Computed values

We ran r²SCAN on HSE06 geometries on the Ti_Al defect in aluminum nitride (charge 0, spin 1/2, about Cs symmetry, nucleus: Al with 4 N at 1.87 to 1.90 Å, 3.13 Å from the atom with the most spin, mean of 2 alike) (remark: the sign means little, as η is near 1) and found that its quadrupole coupling eQVzz/h of ²⁷Al is -1.70 MHz.